Crystal	System	Method	Remark	⁹Be hyperfine tensor principal value of least absolute size [MHz]	Intermediate-magnitude principal ⁹Be hyperfine value [MHz]	⁹Be hyperfine tensor principal value of greatest absolute size [MHz]
wurtzite aluminum nitride	defect pair of substitutional Be on the Al site and substitutional Ge on the Al site (Be_Al–Ge_Al), charge -1, spin 1/2, about Cs symmetry, nucleus: Be with 4 N at 1.79 to 1.84 Å, part of the defect, 3.15 Å from the atom with the most spin	HSE06 hybrid DFT	this charge is never the stable one	-2.28	-2.36	-3.74